DFT results

compound & symmetry & system & theory & result \\
\hline
bixbyite In2O3 & Ia-3 & interstitial F next to interstitial F, charge -1, spin 1/2, about C1 symmetry, nucleus: In with 6 O at 2.12 to 2.26 Å, 2.26 Å from the atom with the most spin & hybrid DFT (HSE06) & quadrupolar coupling constant C$_{Q}$ of ¹¹⁵In 115 MHz; η$_{EFG}$ 0.68; net unpaired spin inside the atomic Voronoi polyhedron -0.003 electrons; s-orbital spin population in the atom's PAW sphere -0.003 electrons; integrated p spin density inside the atomic PAW sphere -0.004 electrons \\
IGZO & No. 10 & complex formed by O-site F and O-site N, Ga and Zn ordered in rows, charge +1, spin 1/2, on the O site with 2 Ga and 2 Zn at a mean 2.03 Å and the O site with 3 In and 1 Zn at a mean 2.12 Å, about Cs symmetry, nucleus: In with 5 O at 2.10 to 2.20 Å and 1 F at 2.30 Å, 3.3 Å from the atom with the most spin & r2SCAN on HSE06 geometries & quadrupolar coupling constant C$_{Q}$ of ¹¹⁵In 175 MHz; net unpaired spin inside the atomic Voronoi polyhedron -0.002 electrons \\